DFT results

Formula; Space group; Theory; Theoretical excess of the optical onset over the energy gap [eV]; Direct optical absorption onset E_onset at 10 μm⁻¹ [eV]; Direct absorption coefficient at 589 nm [per μm]; η_max of an ideal 0.5 μm thick solar cell (direct transitions only) [%]
CaPdO(AsO4); P-1; r2SCAN shifted to the HSE06 gap; 0.00; 1.23; 13; 33.3